HfMoSi (Pnma), neutral molybdenum vacancy defect, 24-atom cell, from the pure elements | DFT-r2SCAN | formation energy: 2.55 eV
Pt6Cu5As (Immm), neutral Pt vacancy (next to 1 As, 7 Cu and 4 Pt), 36-atom cell, from the pure elements | DFT-r2SCAN | formation energy: 1.36 eV